With GW (G₀W₀@PBE), we obtain for wurtzite AlN [P6_3mc] (at 2.5 GPa) a calculated lowest direct bandgap of 5.894 eV. Experimentally, AlN (2H, P63mc) at ambient pressure has a band gap of 6.2 eV (direct).

With mBJ, we obtain for α-LiSiNO a calculated bandgap of 7.2 eV.

With DFT-PBE, we obtain for Sn2GeSiO8 [Cmm2] a maximum first-shell bond length around oxygen of 2.074 Å.

Calculations on H2MnFeO4 [Pmc2_1] (at 4 GPa) with DFT (r2SCAN) yield a magnetization M of 0.1 Bohr magnetons per atom.

With HSE06@PBE, we obtain for Mg2CdO3 [C2/m] a calculated bandgap of 3.5 eV.

With DFT-PBE, we obtain for Cu2ZnZrS4 [I-4] a density of 4.211 g cm⁻³, a nearest-neighbor distance averaged over all atoms of 2.345 Å, a lattice constant a of 5.432 Å, a unit-cell parameter c of 11.01 Å and an average of the 4 shortest interatomic distances from the Zr site of 2.444 Å.

With DFT-PBEsol, we obtain for Co4GeSi [P-6m2] (at 6 GPa) a density of states within about 0.2 eV of the Fermi energy of 0.937 states/eV per atom.

With DFT-PBE, we obtain for Bi3AlO6 [R3] (-3% biaxial strain in the (0001) plane) an elastic strain energy of 14.72 meV per atom and a ⟨σ_∥⟩ (tension positive) of -4.849 GPa.

Calculations on aphthitalite (K3NaS2O8) (-1.2% biaxial strain in the (10-10) plane) with rSCAN yield a calculated bandgap of 6.4 eV.

Calculations on Ge5SeTe4 [R3m] with DFT-PBEsol yield a calculated bandgap of 0.2 eV.

Calculations on AlP [P63/mmc] with rSCAN yield an atomic volume of 20 Å³ per atom.

Calculations on InAl3O6 [R3] (-1.5% biaxial strain in the (10-10) plane) with DFT-PBE yield an elastic strain energy of 5.594 meV per atom and a ⟨σ_∥⟩ (tension positive) of -5.919 GPa.